Calculated properties

free-standing ZrO2 slab (parent phase: tetragonal P42/nmc, orientation: (100), cation layers: 8), hkl for a 3.6 × 3.6 × 5.2 Å cell, ε_biax = +1.5%, bare by one-shot HSE06 on r2SCAN+rVV10 orbitals and geometries (remark: this method missed its lab check; it may have no barrier to the lower form; only metastable; the k-mesh can miss a band edge) -> ionization energy from the bulk VBM averaged over both surfaces 7.70 eV
slab model of the orthorhombic Pca21 HfO2 (001) surface (free-standing, 2 cation layers), polar direction c, per 26 Å² cell the positive surface gains 1 F⁻ and the negative has 1 O exchanged for 1 F, face signs follow the as-cut polarization by one-shot HSE06 on r2SCAN+rVV10 orbitals and geometries (remark: not checked against measurements; the film left that phase as it relaxed, and what it became depends on the search; the k-mesh can miss a band edge) -> ionization potential of the positively poled surface 9.70 eV, ionisation energy I of the surface with negative bound charge 8.71 eV, E_ea (positively polarised face) 4.01 eV, E_ea (negatively polarised face) 3.02 eV, computed band-gap energy (counting any surface states) 5.69 eV
free-standing Hf0.5Zr0.5O2 slab (parent phase: tetragonal P42/nmc, orientation: (112), cation layers: 8), indexing cell 3.6 × 3.6 × 5.2 Å, alternate-plane Hf/Zr order, substitution per face: 3 × (2 F for one O) per 37 Å² by one-shot HSE06 on r2SCAN+rVV10 orbitals and geometries (remark: not checked against measurements; the film left that phase as it relaxed, and what it became depends on the search; the k-mesh can miss a band edge) -> ionisation potential averaged over the two faces 10.54 eV, depth of the conduction band minimum below the vacuum level, averaged over both faces 4.45 eV, computed band-gap energy (counting any surface states) 6.10 eV